{"compound": "SnHgAgCuS2Se2", "space_group": "#1", "method": "GAM", "ΔHf [eV/atom]": -0.16}
{"compound": "Pb8Sc5Zr3", "space_group": "#8", "method": "DFT (PBEsol)", "calculated band gap Eg [eV]": 0.00}
{"compound": "CoLaSi3(100)", "space_group": "#107", "system": "d_slab = 8.3 Å", "method": "DFT (PBEsol)", "calculated band gap Eg [eV]": 0.00}
{"compound": "RbMgCrF6", "space_group": "P312", "method": "AM05+U", "maximum spin magnetic moment on a single atom [Bohr magnetons]": 2.960}
{"compound": "Bi2CaSr4O2", "space_group": "#123", "method": "DFT (PBEsol)", "bulk modulus K [GPa]": 47}
{"compound": "NbAlSrO5", "space_group": "#15", "system": "neutral missing aluminum atom (v_Al), 32-atom simulation cell", "method": "mBEEF", "net spin magnetisation per cell [Bohr magnetons]": 3.001, "maximum spin magnetic moment on a single atom [Bohr magnetons]": 0.669}
{"compound": "NbCu2", "space_group": "I4/mmm", "system": "(101) surface, 10.5 Å film", "method": "optB86b-vdW", "calculated band gap Eg [eV]": 0.00}
{"compound": "AgIn4", "space_group": "I4/m", "method": "optB88-vdW", "remark": "doubtful: it includes the strain energy of another functional's geometry", "ΔHf [eV/atom]": 0.07}
{"compound": "Ir3Mo", "space_group": "#194", "system": "manganese replacing iridium (Mn_Ir), site fraction 1/18", "method": "PET-OMat-S (machine-learned potential)", "substitution energy [eV]": 0.09}
{"compound": "Ga2Ti6C", "space_group": "#225", "system": "aluminum replacing gallium (Al_Ga), site fraction 1/8", "method": "DFT (PBEsol)", "mean density of states in a window of roughly ±0.4 eV centred on EF [states/eV per atom]": 1.071, "net spin magnetisation per cell [Bohr magnetons]": 7.689, "maximum spin magnetic moment on a single atom [Bohr magnetons]": 0.180}
{"compound": "ordered Cd0.5Zn0.5S0.8Se0.2", "space_group": "#8", "system": "neutral missing zinc atom (v_Zn) (site 4 of 5), 40-atom supercell, referenced to the pure elements", "method": "r²SCAN+D3(BJ)", "remark": "doubtful: it includes the strain energy of another functional's geometry", "E_form [eV]": 4.13}
{"compound": "ordered Sr0.5Ca0.5LaAgTe3", "space_group": "#6", "method": "TM", "hole effective mass mh* harmonically averaged over directions [m_0]": 0.408}
{"compound": "TaOI2", "space_group": "#12", "method": "HISS", "calculated band gap Eg [eV]": 2.09}
{"compound": "Ta2NbW5", "space_group": "I4/mmm", "system": "(100) surface, 9.0 Å film", "method": "PET-MAD-S 1.6 (machine-learned potential)", "specific surface energy [J/m^2]": 3.13}
{"compound": "Zn2Sr2P3", "space_group": "#2", "system": "tin replacing phosphorus (Sn_P) (4-fold site), site fraction 1/12", "method": "r2SCAN meta-GGA", "length of lattice vector a [Å]": 4.160, "cell parameter along the b axis [Å]": 8.297, "lattice constant c [Å]": 9.770, "average bond length at the dopant site (4 nearest neighbors) [Å]": 2.634, "volume change per atom [%]": 2.733}
{"compound": "Au4K2AsPSe8", "space_group": "#16", "method": "DFT (PBEsol)", "E_onset (α = 10 μm⁻¹) [eV]": 1.665, "reflectance at 589 nm [%]": 32.34, "refractive index at a wavelength of 589 nm": 3.414, "k at 589 nm": 0.836, "refractive index at a wavelength of 193 nm": 1.856, "k at 193 nm": 1.677}
{"compound": "Al4Ba7Ge9", "space_group": "#42", "system": "mercury replacing aluminum (Hg_Al) (4-fold site), site fraction 1/8", "method": "DFT (PBEsol)", "mean density of states in a window of roughly ±0.4 eV centred on EF [states/eV per atom]": 0.361}
{"compound": "ordered Ga0.4Al0.6N", "space_group": "#44", "system": "cadmium replacing aluminum (Cd_Al) (site 2 of 2), site fraction 1/15", "method": "optB86b-vdW", "net spin magnetisation per cell [Bohr magnetons]": 0.964, "maximum spin magnetic moment on a single atom [Bohr magnetons]": 0.113}
{"compound": "GaMn2V", "space_group": "#225", "method": "DFT-LDA", "remark": "doubtful", "calculated band gap Eg [eV]": 0.00}
{"compound": "Ni2HfB2", "space_group": "#139", "system": "titanium replacing hafnium (Ti_Hf), site fraction 1/5", "method": "r2SCAN meta-GGA", "length of lattice vector a [Å]": 3.388, "lattice constant c [Å]": 8.676, "average bond length at the dopant site (16 nearest neighbors) [Å]": 2.633, "volume change per atom [%]": -1.385}
{"compound": "TiHf2C2", "space_group": "#12", "method": "HSE06 hybrid DFT", "calculated band gap Eg [eV]": 0.00}
{"compound": "TiNbZnSn", "space_group": "Pmmm", "system": "Pb substituting for Sn, 1 in 8", "method": "r²SCAN+SOC", "mean density of states in a window of roughly ±0.4 eV centred on EF [states/eV per atom]": 0.480}
{"compound": "Au2Mg2Ca", "space_group": "#139", "system": "indium replacing magnesium (In_Mg), site fraction 1/10", "method": "r2SCAN meta-GGA", "mean density of states in a window of roughly ±0.4 eV centred on EF [states/eV per atom]": 0.422}
{"compound": "PdSc", "system": "(110) thin film, about 9 Å thick, with hafnium in place of the outermost scandium", "method": "mBEEF", "vacuum work function [eV]": 3.11}
{"compound": "ordered BiSbS1.5Te1.5", "space_group": "#10", "system": "atomically thin sheet, layer count 3", "method": "r²SCAN+D4", "valence band maximum below the vacuum level [eV]": 5.16}
{"compound": "Bi2Sb4SeTe8", "space_group": "P3m1", "method": "r²SCAN+D3(BJ)", "length of lattice vector a [Å]": 4.291, "lattice constant c [Å]": 30.76}
{"compound": "ordered In0.2Ga0.8Sb", "space_group": "#82", "method": "HISS+SOC", "calculated Eg^dir [eV]": 0.661}
{"compound": "TiMgLi2O4", "space_group": "#119", "system": "neutral titanium-on-magnesium antisite (Ti_Mg), 40-atom supercell, referenced to the pure elements", "method": "DFT (PBEsol)", "E_form [eV]": -0.67}
{"compound": "wurtzite ZnSe", "space_group": "P63mc", "system": "Sc substituting for Zn, 1 in 24", "experiment": "undoped ZnSe (wurtzite, P63mc): band gap 2.8 eV (300 K, direct)", "method": "mBEEF", "remark": "doubtful: the moment doesn't fit the electron count, so bands are partly filled on this k-mesh", "calculated largest spacing between adjacent energy levels near the Fermi level [eV]": 2.155, "calculated energy gap between occupied and unoccupied states [eV]": 0.000}
{"compound": "NiSbTe", "space_group": "P213", "system": "(001) surface, 6.3 Å film", "method": "HSE06 hybrid DFT", "remark": "doubtful: it includes the strain energy of another functional's geometry", "specific surface energy [J/m^2]": 0.48}
{"compound": "CrNa3Cl6", "space_group": "#163", "system": "sulfur replacing chlorine (S_Cl), site fraction 1/24", "method": "r2SCAN meta-GGA", "remark": "doubtful", "net spin magnetisation per cell [Bohr magnetons]": 11, "maximum spin magnetic moment on a single atom [Bohr magnetons]": 2.833}
{"compound": "WV3Zr2", "space_group": "#166", "system": "neutral missing zirconium atom (Va_Zr), 24-atom supercell, referenced to the pure elements", "method": "BEEF-vdW", "remark": "doubtful: it includes the strain energy of another functional's geometry", "E_form [eV]": 4.80}